Calculated properties

According to r2SCAN+D3(BJ), trigonal MoReS<sub>3</sub>Te [#156] (remark: without LO-TO splitting) has a top zone-centre optical mode of 461 cm⁻¹. According to DFT (r2SCAN), cubic HgMg<sub>3</sub>S<sub>4</sub> [#215] (remark: without LO-TO splitting) has a top zone-centre optical mode of 345 cm⁻¹. At the HSE06+D3 level, tetragonal FeO<sub>4</sub> [#121] (at 6 GPa) (remark: without LO-TO splitting) shows a top zone-centre optical mode of 1054 cm⁻¹. At the DFT (PBEsol) level, monoclinic Ge<sub>2</sub>HgMgTe<sub>4</sub> [#10] (on the lattice of MgSn2HgTe4) (remark: without LO-TO splitting) shows a top zone-centre optical mode of 175 cm⁻¹. According to hybrid DFT (HSE06), ScRu3B2 [P6/mmm] (remark: without LO-TO splitting) has a top zone-centre optical mode of 661 cm⁻¹. At the DFT (PBEsol) level, rhombohedral AuIr<sub>3</sub> [#166] (remark: without LO-TO splitting) shows a top zone-centre optical mode of 206 cm⁻¹. According to SevenNet-l3i5 (machine-learned potential), orthorhombic Mo<sub>2</sub>Nb [#63] (at 4 GPa) (remark: without LO-TO splitting) has a top zone-centre optical mode of 222 cm⁻¹. At the vdW-DF2 level, rhombohedral Se<sub>2</sub>Ti [#160] (remark: without LO-TO splitting) shows a top zone-centre optical mode of 260 cm⁻¹.